Calculated properties

Q: What does PET-OMAD-S (machine-learned potential) give for PdAuIn2 (Fm-3m)?
A: The longitudinal wave speed c_L in a polycrystal is 3.053 km s⁻¹, the S-wave velocity of the polycrystalline material is 0.670 km s⁻¹ and the θ_D from the mean sound velocity is 86.56 K.

Q: What does r²SCAN give for Sr2MgAlIn2 (P1)?
A: The lattice constant a is 4.945 Å, the cell parameter along the b axis is 6.376 Å, the c-axis length is 6.463 Å, the mass density is 4.367 g/cc, the avg. NN distance r_NN is 3.052 Å and the average bond length from Mg to its 4 closest atoms is 2.980 Å.